{"formula": "As2Se5", "sg": "Fdd2, No. 43", "xc": "r2SCAN", "calculated band gap [eV]": 1.9}
{"formula": "CsPO3", "sg": "P2_1/c, No. 14", "xc": "HSE06", "calculated band gap [eV]": 7.1}
{"formula": "NaLiV2O6", "sg": "C2/c, No. 15", "xc": "HSE06", "calculated band gap [eV]": 4.7}
{"formula": "Ti3CSb", "sg": "Cmcm, No. 63", "xc": "r2SCAN", "calculated band gap [eV]": 0.0}